Simulation summary

- cubic DyPt4In in F-43m, #216: r²SCAN volume 18.1 A^3/atom